DFT results

- a-Ag6Ge11Te60Se23: r2SCAN+rVV10 (remark: a learned potential made the glass) density ρ 5.592 g/cm3, Young modulus 20.7 GPa, average number of nearest neighbors per atom 2.67, mean bond length ⟨d⟩ 2.703 Å, per-atom formation energy 0.0439 eV per atom
- Fe60Co22Hf18 metallic glass: r2SCAN meta-GGA (remark: a learned potential made the glass) density ρ 9.754 g/cm3, average number of nearest neighbors per atom 12.5, mean bond length ⟨d⟩ 2.669 Å, per-atom formation energy 0.0110 eV per atom
- a-Ge40Te37Se23: r2SCAN+rVV10 (remark: a learned potential made the glass) density ρ 5.078 g/cm3, Young modulus 23.9 GPa, average number of nearest neighbors per atom 2.81, mean bond length ⟨d⟩ 2.581 Å, per-atom formation energy -0.0324 eV per atom
- a-Si0.4Al0.31Hf0.29O1.507N0.225: r2SCAN+rVV10 (remark: a learned potential made the glass) density ρ 4.832 g/cm3, Young modulus 120 GPa, mean number of nearest neighbours around a cation 4.73, mean bond length ⟨d⟩ 1.870 Å, per-atom formation energy -2.95 eV per atom
- amorphous 53.9B2O3-20Al2O3-26.1ZrO2 (mol%): r2SCAN+rVV10 (remark: a learned potential made the glass) density ρ 2.870 g/cm3, Young modulus 68.8 GPa, mean number of nearest neighbours around a cation 3.93, mean bond length ⟨d⟩ 1.677 Å, per-atom formation energy -2.85 eV per atom
- amorphous 56Al2O3·44La2O3: r2SCAN+rVV10 (remark: a learned potential made the glass) density ρ 4.756 g/cm3, Young modulus 97.0 GPa, mean number of nearest neighbours around a cation 5.40, mean bond length ⟨d⟩ 2.177 Å, per-atom formation energy -3.47 eV per atom
- amorphous Fe58P21Si11Cr10: r2SCAN meta-GGA (remark: a learned potential made the glass) density ρ 6.514 g/cm3, average number of nearest neighbors per atom 11.6, mean bond length ⟨d⟩ 2.552 Å, per-atom formation energy -0.128 eV per atom
- a-Ag5As43Se52: r2SCAN+rVV10 (remark: a learned potential made the glass) density ρ 4.687 g/cm3, Young modulus 18.4 GPa, average number of nearest neighbors per atom 2.66, mean bond length ⟨d⟩ 2.473 Å, per-atom formation energy -0.0155 eV per atom
- Co74Mo13Sc13 metallic glass: r2SCAN meta-GGA (remark: a learned potential made the glass) density ρ 7.989 g/cm3, average number of nearest neighbors per atom 12.6, mean bond length ⟨d⟩ 2.640 Å, per-atom formation energy 0.0760 eV per atom
- amorphous 70.5HfO2-15.6Al2O3-13.9ZrO2 (mol%): r2SCAN+rVV10 (remark: a learned potential made the glass) density ρ 7.756 g/cm3, Young modulus 155 GPa, mean number of nearest neighbours around a cation 6.04, mean bond length ⟨d⟩ 2.054 Å, per-atom formation energy -3.59 eV per atom
- Ni79Hf21 metallic glass: r2SCAN meta-GGA (remark: a learned potential made the glass) density ρ 11.11 g/cm3, average number of nearest neighbors per atom 12.2, mean bond length ⟨d⟩ 2.596 Å, per-atom formation energy -0.262 eV per atom
- amorphous 55SiO2-40BaO-5MgO (mol%): r2SCAN+rVV10 (remark: a learned potential made the glass) density ρ 3.997 g/cm3, Young modulus 59.7 GPa, mean number of nearest neighbours around a cation 5.54, mean bond length ⟨d⟩ 2.308 Å, per-atom formation energy -3.17 eV per atom
- amorphous 32.8Al2O3-31.1Nb2O5-36.1HfO2 (mol%): r2SCAN+rVV10 (remark: a learned potential made the glass) density ρ 5.209 g/cm3, Young modulus 119 GPa, mean number of nearest neighbours around a cation 5.41, mean bond length ⟨d⟩ 1.952 Å, per-atom formation energy -3.16 eV per atom
- amorphous 56Nb2O5-29Ta2O5-15La2O3 (mol%): r2SCAN+rVV10 (remark: a learned potential made the glass) density ρ 5.558 g/cm3, Young modulus 71.7 GPa, mean number of nearest neighbours around a cation 5.88, mean bond length ⟨d⟩ 2.070 Å, per-atom formation energy -3.04 eV per atom
- amorphous 87.6ZnO·12.4In2O3: r2SCAN+rVV10 (remark: a learned potential made the glass) density ρ 5.852 g/cm3, Young modulus 90.3 GPa, mean number of nearest neighbours around a cation 4.39, mean bond length ⟨d⟩ 2.031 Å, per-atom formation energy -1.57 eV per atom
- amorphous Ge31Se60Te9: r2SCAN+rVV10 (remark: a learned potential made the glass) density ρ 4.341 g/cm3, Young modulus 16.4 GPa, average number of nearest neighbors per atom 2.63, mean bond length ⟨d⟩ 2.412 Å, per-atom formation energy -0.162 eV per atom
- amorphous 50.8Al2O3-23.8HfO2-17.5ZrO2-7.9Y2O3 (mol%): r2SCAN+rVV10 (remark: a learned potential made the glass) density ρ 4.857 g/cm3, Young modulus 154 GPa, mean number of nearest neighbours around a cation 5.30, mean bond length ⟨d⟩ 1.973 Å, per-atom formation energy -3.44 eV per atom
- a-Ge5Te78S17: r2SCAN+rVV10 (remark: a learned potential made the glass) density ρ 5.260 g/cm3, Young modulus 18.7 GPa, average number of nearest neighbors per atom 2.32, mean bond length ⟨d⟩ 2.698 Å, per-atom formation energy 0.0756 eV per atom
- a-Si0.66Al0.34O1.644N0.124: r2SCAN+rVV10 (remark: a learned potential made the glass) density ρ 2.514 g/cm3, Young modulus 95.3 GPa, mean number of nearest neighbours around a cation 4.09, mean bond length ⟨d⟩ 1.690 Å, per-atom formation energy -2.86 eV per atom
- a-Ge47Sb9Te29Se15: r2SCAN+rVV10 (remark: a learned potential made the glass) density ρ 5.397 g/cm3, Young modulus 34.3 GPa, average number of nearest neighbors per atom 3.08, mean bond length ⟨d⟩ 2.635 Å, per-atom formation energy 0.0233 eV per atom
- amorphous Si85Sr15 oxynitride with 26% N: r2SCAN+rVV10 (remark: a learned potential made the glass) density ρ 2.796 g/cm3, Young modulus 98.4 GPa, mean number of nearest neighbours around a cation 4.44, mean bond length ⟨d⟩ 1.901 Å, per-atom formation energy -2.48 eV per atom
- a-Si0.8B0.2O1.072N0.552: r2SCAN+rVV10 (remark: a learned potential made the glass) density ρ 2.346 g/cm3, Young modulus 103 GPa, mean number of nearest neighbours around a cation 3.76, mean bond length ⟨d⟩ 1.628 Å, per-atom formation energy -2.14 eV per atom
- W66Zr25Co9 metallic glass: r2SCAN meta-GGA (remark: a learned potential made the glass) density ρ 14.15 g/cm3, average number of nearest neighbors per atom 12.7, mean bond length ⟨d⟩ 2.939 Å, per-atom formation energy 0.283 eV per atom
- Cu64Zr36 metallic glass: r2SCAN meta-GGA (remark: a learned potential made the glass) density ρ 7.772 g/cm3, average number of nearest neighbors per atom 12.0, mean bond length ⟨d⟩ 2.793 Å, per-atom formation energy -0.0707 eV per atom